Computed values

Formula; Method; Remark; Result
CaMg2Bi2(0001) on top of ZnTe(111)A, fit 3; r2SCAN+rVV10 with HSE06 band edges; -; "valence offset (film less substrate) 1.08 eV; conduction offset (film less substrate) -0.389 eV"
Pd(111)/InSe(0001) [P-6m2] stack; r2SCAN+rVV10; this method failed a lab check: work of separation; work of separation 1.10 J/m²
Cr(110) on an YOF(0001) (rhombohedral oxyfluoride structure) substrate; r2SCAN+rVV10; this method failed a lab check: a work of adhesion's change between two substrates; "work of separation 0.650 J/m²; work of adhesion (at most twice the metal's surface energy) 0.655 J/m²; contact angle 142 degrees"
V(100)/HfSi2(021) stack; r2SCAN+rVV10; -; "work of separation 4.07 J/m²; shortest distance across 2.33 Å; contact potential -1.07 eV"